Compound  Space group  Case  Functional  Remark  Result
HfB₂  P6/mmm, hexagonal  C bound to the B vacancy, C with 3 neighboring B, incl. vacancy formation, μ_C from CH₄ with H₂ released, μ_B from pure B  r²SCAN+rVV10 on rescaled r²SCAN geometries  not checked against measurements  dissolution energy neglecting zero-point vibrations 3.28 eV; ΔE_sol (with r2SCAN ZPE correction) 2.71 eV
monoclinic HfO₂  P2₁/c, monoclinic  magnesium-copper pair (Mg_Hf–Cuᵢ), charge 0, spin 1/2, about C1 symmetry, nucleus: O with 1 Cu at 1.90 Å, 2 Hf at 2.08 to 2.16 Å and 1 Mg at 2.27 Å, 1.9 Å from the atom with the most spin  HSE06  -  net p-electron spin within the atom's projector augmented-wave sphere 0.075 electrons
4H-SiC  -  scandium incorporated on the silicon sublattice adjacent to vanadium incorporated on the silicon sublattice, 4H, q = 0, Si site with 4 C at 1.88–1.89 Å and Si site with 4 C at 1.89–1.90 Å  r2SCAN  such values missed their lab check  initial-state chemical shift of the carbon 1s binding energy for one atom 1.3 Å from the centre of the defect, referenced to the perfect lattice -0.04 eV; initial-state chemical shift of the carbon 1s binding energy for one atom 2.0 Å from the centre of the defect, referenced to the perfect lattice 0.34 eV; initial-state C 1s core-level binding-energy shift relative to the perfect crystal, averaged over 2 atoms 2.7 Å from the defect center -0.92 eV; initial-state Si 2p core-level binding-energy shift relative to the perfect crystal, averaged over 2 atoms 2.7 Å from the defect center -0.09 eV; initial-state C 1s core-level binding-energy shift relative to the perfect crystal, averaged over 2 atoms 3.0 Å from the defect center 0.23 eV; initial-state chemical shift of the carbon 1s binding energy for one atom 3.5 Å from the centre of the defect, referenced to the perfect lattice -0.89 eV
wurtzite Al₀.₆₇Sc₀.₃₃N(0001) thin-film capacitor with its top and bottom Mo(110) electrodes shorted together  -  8 cation planes thick, ordered alloy with zigzag chains of the rarer cation, bcc Mo strained to fit the film, abrupt single-domain model, with Ta in place of the metal of the electrode's first plane at its top interface, polarized toward the top interface  LDA on r²SCAN+rVV10 geometries  not checked against measurements  internal electric field along the film normal (positive along the polarization) 1.9 MV/cm
(001) SnF₄  -  reaction Sn* + 4 F* + HBr(g) → Sn vacancy + SnF3Br(g) + HF(g) at a top Sn atom (originally bonded to 6 F), cell area 1.65 nm²  r²SCAN+rVV10  this method missed its lab check on which materials etch  net reaction energy per atom removed 3.95 eV
amorphous indium zinc oxide with an atomic In:Zn ratio of 1:1  -  O atom (neighbours In at 2.05 Å (which has 5 O), In at 2.09 Å (5 O), In at 2.21 Å (6 O)), non-defective cell, melt-quench realization 7, spectrum broadened by 1 eV, photon energies calibrated using the experimental ZnO peak  r²SCAN with half a core hole  such values missed their lab check; a learned potential made the glass  rising-edge energy at 0.25 Mb in the O K-edge absorption spectrum 530.73 eV; O K-edge XAS centroid (528–548 eV) 538.26 eV; position of the 1st of 4 absorption peaks at the O K edge 533.6 eV; O K-edge absorption peak energy (2nd of 4 peaks) 536.6 eV; photon energy at the 3rd of 4 O K-edge absorption maxima 538.5 eV; photon energy of the 4th of 4 absorption maxima at the oxygen K edge 545.1 eV
GaAl7N8  Cm  Sc on Al's site, an ordered alloy, on the 2a site with 4 N neighbours at a mean 1.90 Å, in the growth that favours it most, with chemical potentials relative to the elements of -3.06 eV for Sc and -1.96 eV for Al  r²SCAN with HSE06 band edges  not checked against measurements  ΔEf(q = 0) with the Fermi energy at the VBM 1.23 eV; ΔEf(q = -1) with the Fermi energy at the VBM 6.82 eV; defect formation energy at mid-gap 1.23 eV
F at an interstitial site in amorphous In-Ga-Zn oxide (In:Ga:Zn = 4:1:1 at. ratio)  -  site where it relaxes to a fluoride ion in the -1 charge state, F coordinated to two Zn (2.02, 2.14 Å) and one In (2.26 Å), Fermi level at the CBM, referenced to ½F₂  HISS  a learned potential made the glass; not checked against measurements; one site in one model; includes a lasting rearrangement of the glass  E^f (q = -1) -3.93 eV
CH₃N(C)CH(O)CHN(C)CH₃* → CH₃N(C)CHCHO* + CH₃NC* on Co(0001)  -  -  rev-vdW-DF2  not checked against measurements  ΔE of reaction with adsorbates at infinite separation -0.29 eV
Si₀.₅Ge₀.₅(100)-p(2×2) (clean, buckled dimers)  -  one impact of a neutral 35 eV Ar atom, 0° off-normal, 0 K slab, initial line of flight 0.80 Å from Ge in the top layer and 1.81 Å from Ge at z = 1.5 Å, depth z positive into the slab from the outermost host atom  r²SCAN molecular dynamics  one trajectory, not a mean  increase in potential energy at t = 224.9 fs 19.61 eV; increase in potential energy at t = 434.9 fs 15.67 eV
InGaZnO₄  P2/m, monoclinic  hafnium-vacancy pair (Hf_In–Vac_Ga), ordered cation arrangement, In site with 6 O at 2.19 Å on average, magnetization 0 μB in charge state +2, 1 μB in charge state +1, metastable geometry in both charge states +2 and +1  HISS  the same atoms are lower as another defect; the spin is unsure; may be a broken-symmetry spin state; an unsure charge correction  total mass-weighted distortion ΔQ (+2/+1) 3.95 amu^½ Å; max. atomic displacement, +2/+1 0.28 Å
Ga₂O₃ in the amorphous phase  -  Ga atom (bonded to 4 O at 1.83 to 1.90 Å), no defects, quench #5  r²SCAN with semicore states  such values missed their lab check; a learned potential made the glass  NQCC C_Q for Ga-71 8.5 MHz
Sn ad-cluster of 4 atoms on Rh(111)  -  most favorable lying-down configuration  PBEsol  -  d_min(Sn-Sn) in the cluster 3.12 Å; shortest bond length to surface Rh 2.59 Å; sum of the Bader charges of the cluster atoms 1.72 e; Hirshfeld-partitioned net spin moment on the supported cluster 0.0 μ_B; metal–support adhesion energy of the whole cluster, with the free cluster held in its adsorbed shape (positive if bound) 12.74 eV
missing oxygen atom with 2 added hydrogen atoms near the interface of o-HfO₂(100) on a-SiO₂  -  located 0.3 Å inside the orthorhombic HfO₂ layer from interface 1  r2SCAN  one site in one model; shallow levels aren't counted; the passivant doesn't stay bonded at the defect; includes a wider rearrangement of the stack; its depth differs with its charge  thermodynamically stable charge state at EF = E_VBM of orthorhombic HfO₂ 4 e; stable charge state (EF at CBM of orthorhombic HfO₂) 0.00 e
Si(111) with each topmost Si atom capped by a single H  -  band of the Si-H stretch of SiH bonded to three Si (the higher in wavenumber of 2 such; 3 modes per cell) at the reacting site after the step Si-H* + SiMe3(NMe2) → Si-SiMe3* + HNMe2, simulation cell of 1.2 nm²  r²SCAN+rVV10  not checked against measurements; the product may have lower forms  integrated IR absorption intensity per cell, polarised along the surface normal 28 km/mol
Pt_3 cluster on the clean InP(110) surface  -  lowest-energy configuration found, surface reaction allowed  r²SCAN+rVV10  may include a change of the surface itself; an atom lies within the surface; it reacts with the surface, and a lower structure may well be missing  d_min(Pt-Pt) in the cluster 2.70 Å; shortest bond length to surface P 2.29 Å; sum of the Bader charges of the cluster atoms -1.31 e; Hirshfeld-partitioned net spin moment on the supported cluster 0.0 μ_B; metal–support adhesion energy of the whole cluster, with the free cluster held in its adsorbed shape (positive if bound) 13.65 eV
an As vacancy with added Cl near the interface of Al2O3 on As-terminated In0.5Ga0.5As(001)  -  1.1 Å into the In0.5Ga0.5As from interface 1, the upper As-terminated (001) face of In0.5Ga0.5As against Al2O3  TASK  one site in one model; a metastable level in HSE06; the same calculation in HSE06 missed its lab check  ε(+2/+1) − E_VBM, In₀.₅Ga₀.₅As 0.72 eV
amorphous gallium zinc oxide with an atomic Ga:Zn ratio of 2:1  -  O atom (neighbours Ga at 1.90 Å (which has 4 O), Zn at 1.98 Å (4 O), Zn at 2.05 Å (4 O), Zn at 2.10 Å (4 O); 1.75 Å from the defect) at an O vacancy (charge +2; the missing O was bonded to 2 Ga and 2 Zn; nearest metals Ga at 1.8 Å, Zn at 2.3 Å, Zn at 2.6 Å, Ga at 2.6 Å and Zn at 3.0 Å)  r²SCAN with half a core hole  such values missed their lab check; a learned potential made the glass; includes a lasting rearrangement of the glass  chemical shift of the O K absorption edge onset vs. the same atom with the defect absent 0.42 eV; defect-induced shift of the same atom's O K-edge absorption centroid -0.61 eV
nitrided SiO₂/4H-SiC (polar faces)  -  Si atom (bonded to 4 O at 1.59 to 1.66 Å; 2.4 Å from the defect's centre; 3.1 Å into the amorphous SiO2 from the interface at the C face (000-1) of 4H-SiC) at an O vacancy (charge +1; spin moment 1 μB; 5.4 Å into the amorphous SiO2 from the interface at the C face (000-1) of 4H-SiC) in a stack  PBEsol ΔSCF on HSE06 geometries  atoms' shifts narrowly missed their lab check; one small model of the interface; the carrier is trapped on other atoms nearby; the frozen core made Si's shifts 12% too large in test molecules; includes this model's interface dipole  Si 2p ΔBE (initial-state part, ref. mean BE inside 4H-SiC without the defect) 1.01 eV; final-state contribution to the Si 2p core-level shift relative to the mean line inside defect-free 4H-SiC 1.45 eV
aqueous Cd-Te scission with HCl as the etching species (Cd(OH)(H₂O)₂-TeH cluster for CdTe)  -  with 3 extra waters treated explicitly, 1 mol L⁻¹ preassembled etchant, metal first coordinates the incoming group  LC-ωPBE-D3(BJ)/SMD//B3LYP-D4  this method missed its lab check; a structure keeps a stray imaginary mode; includes the metal's uptake of water; the metal may hold too few waters  Gibbs energy change ΔG for forming the prereaction complex from the separated reactants at 25 °C -68.5 kJ/mol; Gibbs free energy of the first transition state (Cd-Cl bond formation) relative to the separated reactants at 25 °C -60.2 kJ/mol; intermediate free energy referenced to the free reactants (bond not yet broken, entering group other than water bonded to the metal, 25 °C) -85.7 kJ/mol; Gibbs energy at 25 °C of the second transition state, where the cadmium–tellurium bond breaks, referenced to infinitely separated reactants -29.4 kJ/mol; relative Gibbs energy of the post-reaction complex (25 °C, separated reactants as zero) -42.9 kJ/mol
rupture of the Si–N linkage upon HF₂⁻ attack on SiF₃–NHSi(NH₂)₃ (a molecular model of silicon nitride) in aqueous media  -  3 additional explicit water molecules, 1 M etchant, associative mechanism  LC-ωPBE-D3(BJ)/SMD//B3LYP-D4  this method missed its lab check; the change with temperature is unreliable; another path, with a much lower barrier, may be taken instead; ωB97M-V's Si-N barriers are far below those from measured etch rates  log10 of the Eyring rate constant per bond (s⁻¹) at 80 °C and 1 M etchant 5.7
TaC  Fm3̄m, cubic  He bound to the Ta vacancy, He in 6-fold C coordination  r²SCAN+rVV10 on rescaled r²SCAN geometries  not checked against measurements  vacancy trapping energy of interstitial helium neglecting zero-point energy (positive when trapping is favorable) 5.02 eV; He–vacancy binding energy (relative to interstitial He, positive for attraction, with r2SCAN ZPE correction) 5.05 eV
TaSi₂  P6₂22, hexagonal  freestanding [101̄0]-oriented nanowire, 0.97 nm in diameter,, 42 atoms/cell, cell formula Ta₁₄Si₂₈  RPBE on rescaled r²SCAN geometries  not checked against measurements; partly reconstructed from the ideal cut  energy per atom relative to the bulk crystal at 0 K 0.713 eV/atom; excess energy per unit nominal surface area at 0 K 1.87 J/m^2
cubic Sc₂O₃  -  zirconium-hydrogen pair (Zr_Sc–Hᵢ), most stable configuration of each charge state  HSE06  the pair may not be bound; not checked against measurements  relaxation volume in charge state +2 with the Fermi level at the valence band maximum 5.0 Å³; relaxation volume for q = +2, EF at the CBM 7.6 Å³; minimum dE_f/dε over defect orientations for biaxial tensile strain in the (001) plane, q = +2, EF at the VBM -87 meV/%; maximum dE_f/dε over defect orientations for biaxial tensile strain in the (001) plane, q = +2, EF at the VBM -23 meV/%; dE_f/dε for uniaxial stress ∥ [110] (ε > 0 in tension, q = +2, EF = E_VBM, min. over orientations) -42 meV/%; formation energy change per unit tensile strain under [110] uniaxial stress, highest value over orientations, q = +2, EF at the valence band maximum 4 meV/%